When the reaction Ru(cymene)(tmm)* → Ru(CH2C(CH)CH2)(cymene)* + H* on Ru(0001) precovered with 7.5 NH per nm² (1.59 nm² cell, cymene: p-cymene, tmm: trimethylenemethane) is calculated with harmonic transition-state theory on rev-vdW-DF2 (remark: this method missed its lab check on clean surfaces' barriers; the layer has a lower arrangement that the search missed; any barrier to entering the layer is left out; may be too fast, as any rise to the separated fragments isn't counted), the log10 γ (reaction probability per gas-phase collision with the surface, no blocking by the layer, 300 °C) is -3.9.